First-principles data

At the GGA-PBEsol level, AgCuHgSnSe₄ (No. 82) shows an E_form of -0.23 eV/atom.

At the MACE-MPA-0 (machine-learned potential) level, Li₃PTeSe₃ (No. 8) shows an E_form of -0.70 eV/atom.

At the r²SCAN-L level, RbScO₂ (No. 129) shows an E_form of -2.85 eV/atom.

According to WC, Ga₄AlN₄Sb (No. 44) (remark: doubtful: it includes the strain energy of another functional's geometry) has an E_form of -0.28 eV/atom.

At the PET-MAD-S 1.6 (machine-learned potential) level, Ga2SbTeSe3 (Cm) shows an E_form of -0.39 eV/atom.

According to r²SCAN+D3(BJ), Zr3MoS4Se2Te2 (P1) has an E_form of -1.21 eV/atom.

According to r²SCAN, MgMn₂O₃ (No. 12) has an E_form of -2.23 eV/atom.

At the r²SCAN+SOC level, In₃AlAsSb₃ (No. 8) (remark: doubtful: it includes the strain energy of another functional's geometry) shows an E_form of -0.28 eV/atom.

At the rSCAN level, ordered InP₀.₇₅Sb₀.₂₅ (No. 25) (remark: doubtful: it includes the strain energy of another functional's geometry) shows an E_form of -0.31 eV/atom.

At the HSE level, MgScGa₆ (No. 123) (remark: doubtful: it includes the strain energy of another functional's geometry) shows an E_form of -0.27 eV/atom.

According to r²SCAN, CsMgBeBr₅ (No. 1) has an E_form of -1.70 eV/atom.

According to PET-OMAD-S+D3(BJ) (machine-learned potential), Al₂ScGaN₄ (No. 160) has an E_form of -1.33 eV/atom.

According to PET-OMat-S (machine-learned potential), W₅Al (No. 65) has an E_form of 0.03 eV/atom.

According to MACE-MPA-0 (machine-learned potential), CdHg₂BeS₄ (No. 8) has an E_form of -0.43 eV/atom.

At the DFT-LDA level, Na4Au2PSb (Amm2) (remark: doubtful: it includes the strain energy of another functional's geometry) shows an E_form of -0.44 eV/atom.

According to r²SCAN+SOC, Sn₂PbSi (No. 187) has an E_form of 0.20 eV/atom.

According to GGA-PBEsol, AlGeO₃ (No. 162) has an E_form of -2.37 eV/atom.

According to GGA-PBEsol, ordered Zr₀.₅Ti₁.₅N (No. 74) has an E_form of -1.40 eV/atom.

According to GGA-PBEsol, NbRuSi₂ (No. 129) has an E_form of -0.46 eV/atom.

According to SevenNet-0 (machine-learned potential), Y₃O (No. 182) has an E_form of -1.42 eV/atom.

At the r²SCAN+rVV10 level, Cs2NaAsBr2Cl4 (I4/mmm) shows an E_form of -1.71 eV/atom.

According to r²SCAN, Cd4SnS4Te (R3m) has an E_form of -0.59 eV/atom.

According to r²SCAN, Au₂CuVTe₄ (No. 111) has an E_form of -0.24 eV/atom.

At the r²SCAN level, CaZn₃Se₄ (No. 215) shows an E_form of -1.06 eV/atom.